First-principles data

SevenNet-l3i5 (machine-learned potential) predicts that HfZrCN in No. 160 (biaxial ε$_{∥}$ = -1.5%, (0001) plane) has an elastic strain energy of 8.175 meV per atom and an average in-plane stress (tensile positive) of -7.202 GPa.
optB88-vdW predicts that ordered W$_{0.5}$Mo$_{0.5}$Te$_{2}$ in No. 187 has a bulk modulus B$_{0}$ of 37 GPa.
SevenNet-l3i5 (machine-learned potential) gives SnWO$_{5}$ in No. 6 ([001] axis strained uniaxially by -3.6%) a volume per atom of 13.9 Å³/atom.
r2SCAN gives double perovskite barium nickel tungstate (remark: doubtful) an effective mass of electrons of 0.89 m_0.
GW (G0W0 from PBE) gives ordered Ga$_{0.5}$Al$_{0.5}$Sb$_{0.25}$As$_{0.75}$ in No. 42 a calculated band gap of 1.21 eV.
PBE gives PbLi6Sc in R-3m a volume per atom of 19.8 Å³/atom.
r2SCAN gives ordered AlP$_{0.5}$Sb$_{0.5}$ in No. 160 (biaxial ε$_{∥}$ = -0.8%, (0001) plane) a calculated E$_{g}$ (direct) of 0.885 eV.
PET-OMAD-S (machine-learned potential) gives FePdSi$_{4}$ in No. 166 (biaxial ε$_{∥}$ = -2.25%, (0001) plane) a volume per atom of 13.8 Å³/atom.